{"formula": "Ti2IrRh3Sn2", "sg": "C222", "xc": "r²SCAN", "V/N [Å3/atom]": 16}
{"formula": "BaPtZnIn", "sg": "R3m", "case": "-0.75% uniaxial strain along [0001]", "xc": "GGA-PBEsol", "electronic DOS in a window of about ±0.2 eV centered on the Fermi energy [states/eV per atom]": 0.505, "avg. Fermi velocity v_F [10⁵ m/s]": 4.785, "strain energy [meV per atom]": 0.301, "axial stress under uniaxial loading (tensile positive) [GPa]": -0.383}
{"formula": "Ta2AuAl", "sg": "P4/mmm, tetragonal", "xc": "rSCAN", "calculated E_g [eV]": 0.0}
{"formula": "B2NP", "sg": "Pmc21, orthorhombic", "xc": "LDA", "conduction-band effective mass [mₑ]": 0.37}
{"formula": "MgAu2Zn", "sg": "P4/mmm, tetragonal", "xc": "TM", "V/N [Å3/atom]": 16}
{"formula": "HgMnSeTe", "sg": "P3m1", "xc": "LDA", "remark": "not the ground state; doubtful: it includes the strain energy of another functional's geometry", "ΔH_f [eV per atom]": 0.1}
{"formula": "CaCo2Si2", "sg": "I4/mmm", "xc": "HSE", "remark": "without LO-TO splitting", "highest optical phonon frequency at Γ [cm-1]": 408}
{"formula": "SrCa3Ag6Ge2", "sg": "R3m, rhombohedral", "xc": "PET-MAD-S 1.6 (machine-learned potential)", "elastic stiffness constant C44 [GPa]": 20.09, "Poisson's ratio ν_H in the Hill approximation": 0.318, "speed of sound (longitudinal, polycrystalline) [km/s]": 3.833, "transverse elastic wave velocity in the polycrystal [km/s]": 1.981, "Θ_D (elastic) [K]": 235.7}
{"formula": "gallium nitride", "case": "+1.2% uniaxial deformation along [1-100]", "lab value": "unstrained GaN (wurtzite, P63mc): band gap = 3.4 eV (at Γ)", "xc": "HSE", "calculated E_g [eV]": 3.1}
{"formula": "Al3BN2P2", "sg": "P-4m2, tetragonal", "case": "+1.6% (001) biaxial strain", "xc": "HSE", "remark": "without LO-TO splitting", "highest optical phonon frequency at Γ [cm-1]": 730}
{"formula": "beta-GaS", "sg": "P63/mmc", "lab value": "a = 3.59 Å, density = 3.86 g/cm³ (298 K)", "xc": "HSE06+D3", "a [Å]": 3.584, "c-axis length [Å]": 15.81, "ρ_calc [g/cm3]": 3.843, "average nearest-neighbour interatomic distance [Å]": 2.327, "shortest Ga nearest-neighbour distance [Å]": 2.327, "longest Ga–neighbour distance in the first coordination sphere [Å]": 2.455}
{"formula": "Cd3HgTe4", "sg": "R3m, rhombohedral", "case": "+0.75% uniaxial deformation along [1-100]", "xc": "Stillinger-Weber (force field)", "lowest optical phonon frequency at Γ (imaginary shown as negative) [cm-1]": 31.45}
{"formula": "Hf3TiBi2P2", "sg": "P3m1, trigonal", "xc": "SevenNet-l3i5 (machine-learned potential)", "bulk modulus B [GPa]": 102}
{"formula": "PtPdCo2", "sg": "Cmmm, orthorhombic", "xc": "PET-OMat-S (machine-learned potential)", "highest Gamma-point phonon wavenumber of the calculated cell [cm-1]": 242.6}
{"formula": "bismuth niobate", "sg": "P2/c, monoclinic", "xc": "GGA-PBEsol", "bulk modulus B [GPa]": 136}
{"formula": "tin niobate", "sg": "C2/c, monoclinic", "case": "-1.5% (001) biaxial strain", "xc": "r²SCAN", "longest Sn–neighbour distance in the first coordination sphere [Å]": 2.379, "ε_zz (z normal to the (001) plane) [%]": 1.201}
{"formula": "V3N", "sg": "P6322", "xc": "r²SCAN", "remark": "without LO-TO splitting", "highest optical phonon frequency at Γ [cm-1]": 682}
{"formula": "Mo3S3Se2Te", "sg": "Cm", "case": "+1.5% biaxial strain in the (001) plane, other dimensions held", "xc": "rVV10", "lowest optical phonon frequency at Γ (imaginary shown as negative) [cm-1]": 86.74}
{"formula": "Na2TlPSe4", "sg": "I-42m, tetragonal", "case": "at 6 GPa", "xc": "LDA", "lowest optical phonon frequency at Γ (imaginary shown as negative) [cm-1]": -51.06, "average high-frequency dielectric constant": 8.645, "mean long-wavelength refractive index": 2.940, "n_e − n_o": 0.240}
{"formula": "CaMgSF2", "sg": "P4mm, tetragonal", "xc": "PET-MAD-S 1.6 (machine-learned potential)", "lowest optical phonon frequency at Γ (imaginary shown as negative) [cm-1]": 134.0, "lattice thermal conductivity (κ_xx + κ_yy + κ_zz)/3 at room temperature [W/(m K)]": 6.537, "basal-plane (⊥ c) lattice thermal conductivity at room temperature [W/(m K)]": 7.276, "c-axis lattice thermal conductivity at room temperature [W/(m K)]": 5.059, "directionally averaged lattice thermal conductivity at room temperature without isotope scattering [W/(m K)]": 6.588}
{"formula": "HfCuAl", "sg": "Immm, orthorhombic", "xc": "GGA-PBEsol", "calculated E_g [eV]": 0.0}
{"formula": "CaMgPH", "sg": "R-3m, rhombohedral", "case": "+2% (11-20) biaxial strain", "xc": "GGA-PBEsol", "strain energy [meV per atom]": 4.536, "mean in-plane stress σ_∥ (positive = tensile) [GPa]": 1.947}
{"formula": "K2RbErI6", "sg": "R3, rhombohedral", "xc": "r2SCAN0", "V/N [Å3/atom]": 49}
{"formula": "TiAlB4", "sg": "P6/mmm, hexagonal", "case": "1/1 SL", "xc": "GGA-PBEsol", "V/N [Å3/atom]": 8}